Simulation summary

Task: estimate the r²SCAN result for hexagonal B6YZr2 [P6/mmm, No. 191].
Answer: resistivity times mean free path along worst axis 18.1 ×10⁻¹⁶ Ω m²

Q: What does r²SCAN give for tetragonal La2P4Pt3Ru [P-4m2, No. 115]?
A: The volume is 18 Å³/atom.